With r2SCAN+rVV10, we obtain for YbCsCl3 (space group No. 221) a formation enthalpy of -2.62 eV atom⁻¹.
With r2SCAN+U, we obtain for FeF3 (space group No. 136) a formation enthalpy of -2.60 eV atom⁻¹. Experimentally, FeF3 (R-3c) has a formation enthalpy of -1042 kJ/mol (298 K).
With r2SCAN meta-GGA, we obtain for Mo3HSI3 (space group C2/m) a formation enthalpy of -0.41 eV atom⁻¹.
Calculations on Tc2CsP2 (space group No. 139) with DFT (PBE) yield a formation enthalpy of -0.41 eV atom⁻¹.
Calculations on KRuO3H (space group No. 141) with r2SCAN meta-GGA yield a formation enthalpy of -1.07 eV atom⁻¹.
Calculations on PdHoSi (space group No. 62) with DFT (PBE) yield a formation enthalpy of -0.99 eV atom⁻¹.
With HSE06 hybrid DFT, we obtain for Ag3K2CsSb2 (space group No. 166) a formation enthalpy of -0.43 eV atom⁻¹.
Calculations on La3NbSb5 (space group P-62m) (no spin) with r2SCAN+rVV10 yield a formation enthalpy of -1.09 eV atom⁻¹.
With r2SCAN meta-GGA, we obtain for ThMnBr6 (space group No. 146) a formation enthalpy of -1.69 eV atom⁻¹.
With r2SCAN+rVV10, we obtain for Sc3Au2F15 (space group No. 2) a formation enthalpy of -2.98 eV atom⁻¹.
Calculations on PbAgSF (space group No. 67) with r2SCAN+rVV10 yield a formation enthalpy of -1.17 eV atom⁻¹.
With r2SCAN+rVV10, we obtain for BaCrSe3 (space group P63/mmc) a formation enthalpy of -1.33 eV atom⁻¹.